First-principles data

[r2SCAN+rVV10] polar o-phase (Pca21) Hf₀.₅Zr₀.₅O₂ (111) film with 2 layers of metal ions and vacuum on both sides, spontaneous polarization along c, Hf/Zr/Hf/Zr plane sequence, 4 H₂O/45 Å² adsorbed on each face, 1 H⁺/45 Å² shifted from the + face to the − face (remark: not checked against measurements): average M–O_3c bond length on the positive polar face = 2.13 Å, avg. Bader charge of O (CN = 3, +P surface) = -1.31 e, average M–O_4c bond length on the positive polar face = 2.17 Å, avg. Bader charge of O (CN = 4, +P surface) = -1.33 e, mean bond distance of OH with 1 neighboring cation at the surface with positive polarization charge = 2.11 Å, mean Bader charge on OH bonded to 1 cation at the positive polar face = -0.68 e
[r2SCAN+rVV10] freestanding (100)-oriented tetragonal ZrO₂ (P42/nmc) thin film with a thickness of 4 cation layers, indices in the a, b, c = 3.6, 3.6, 5.2 Å setting, adsorbate-free (remark: not checked against measurements; the film left that phase as it relaxed, and what it became depends on the search): mean cation–O bond length for 3-coordinate O at the surface = 2.15 Å, average q_Bader of surface O bound to 3 cations = -1.31 e
[r2SCAN+rVV10] polar o-phase (Pca21) HfO₂ (001) film with 6 layers of metal ions and vacuum on both sides, [001] polar axis, two-sided H₂O adsorption, 4 per side per 26 Å² cell, sides defined by the as-cut polarization (remark: not checked against measurements; the film left that phase as it relaxed, and what it became depends on the search): ⟨dM–O⟩ for μ_3-O at the negative polar surface = 2.07 Å, average Bader charge of O bonded to 3 cations at the negative polar face = -1.29 e, mean bond distance to the cations for 2-coordinate OH on the negatively polarised face = 2.17 Å, ⟨q_Bader⟩ for OH coordinated by 2 cations on the negative polar face = -0.69 e, mean Bader charge of H2O bound to no cations (at the polarization's negative face) = 0.00 e